We ran r2SCAN+D4+SOC on the (110) facet of Mg₄Ag₅Bi intermetallic (P4/mmm) (9.5 Å thick) and found that its density of states within about 0.2 eV of the Fermi level is 0.301 states/eV per atom.